[DFT (r2SCAN)] O interstitial in low-density amorphous InGaZnO4 (5.53 g/cm³), site with a peroxide configuration at q = 0, O–Ga = 1.99 Å and O–Zn = 2.10, 2.43 Å on one O, O–Zn = 1.98, 2.01 Å on the other (remark: a learned potential made the glass; not checked against measurements, and a related check on crystals missed; the RPA puts such levels lower in energy; one site in one model): (0/2-) thermodynamic transition level below the conduction band edge = 0.81 eV